tetragonal ZnBi2 intermetallic (space group P41212, No. 92) was studied in HSE06 hybrid DFT, where its formation energy from the elements equals 0.07 eV per atom.
orthorhombic scandium palladium telluride Sc6PdTe2 (space group Pnma, No. 62) was studied in r2SCAN meta-GGA, where its formation energy from the elements equals -0.83 eV per atom.
monoclinic VTe2 (space group C2/m) was studied in r2SCAN+D4, where its formation energy from the elements equals -0.46 eV per atom.
(SF3)(BF4) (space group P-3) was studied in HSE06+D3, where its formation energy from the elements equals -2.28 eV per atom. When (SF3)(BF4) (phase not stated) is measured, the formation enthalpy is -2025 kJ/mol (298 K).
WSiP3 (space group R-3m) was studied in rev-vdW-DF2, where its formation energy from the elements equals -0.29 eV per atom.
cubic magnesium indium nitride MgIn3N4 (space group P-43m, No. 215) was studied in r2SCAN+rVV10, where its formation energy from the elements equals -0.12 eV per atom.
Within r2SCAN meta-GGA, orthorhombic strontium neodymium gallium oxide SrNdGaO4 (space group Cmcm, No. 63) is found to have a formation energy from the elements of -2.95 eV per atom.
trigonal magnesium niobium oxide Mg3Nb6O11 (space group P-3m1, No. 164) was studied in r2SCAN meta-GGA, where its formation energy from the elements equals -2.68 eV per atom.
Within r2SCANh, Ba3Nb6Si4O26 (space group P31m) is found to have a formation energy from the elements of -3.13 eV per atom.
Within r2SCAN meta-GGA, CuCo3O6 (space group C2/m) is found to have a formation energy from the elements of -1.07 eV per atom.
tetragonal Zr2ReCN (space group P4/nmm, No. 129) was studied in r2SCAN meta-GGA, where its formation energy from the elements equals -1.24 eV per atom.
Within r2SCAN meta-GGA, Zr3BeB3N (space group R3m) is found to have a formation energy from the elements of -1.12 eV per atom.
rhombohedral GeSi (space group R-3m, No. 166) was studied in r2SCAN meta-GGA, where its formation energy from the elements equals 0.01 eV per atom.
Within r2SCAN meta-GGA, triclinic KBaPb2Hf2TiTaS12 (space group P-1, No. 2) is found to have a formation energy from the elements of -1.48 eV per atom.
Within r2SCAN+rVV10, In3As2Te (space group P-3m1) is found to have a formation energy from the elements of -0.28 eV per atom.
trigonal ZrMoTeSeS2 (space group P-3m1, No. 164) was studied in rev-vdW-DF2, where its formation energy from the elements equals -1.01 eV per atom.
Within r2SCAN meta-GGA, tetragonal strontium nickel arsenide SrNi2As4 (space group I4/mmm, No. 139) is found to have a formation energy from the elements of -0.47 eV per atom.
monoclinic Zr8Re intermetallic (space group C2/m, No. 12) was studied in r2SCAN meta-GGA, where its formation energy from the elements equals -0.03 eV per atom.
OsAsS (space group P21) was studied in r2SCAN+rVV10, where its formation energy from the elements equals -0.44 eV per atom.
orthorhombic Ba11InSb2As7 (space group Iba2, No. 45) was studied in r2SCAN+rVV10, where its formation energy from the elements equals -1.29 eV per atom.
Within r2SCAN meta-GGA, rhombohedral scandium gold tin silicide Sc2Au2SnSi (space group R3m, No. 160) is found to have a formation energy from the elements of -0.78 eV per atom.
monoclinic Sr4Be2GeSi3O14 (space group Cm, No. 8) was studied in r2SCAN meta-GGA, where its formation energy from the elements equals -3.06 eV per atom.
YTe2 (space group P-3m1) was studied in r2SCAN+D4, where its formation energy from the elements equals -1.16 eV per atom.
Within DFT-LDA, rhombohedral CdIn intermetallic (space group R-3m, No. 166) is found to have a formation energy from the elements of 0.04 eV per atom.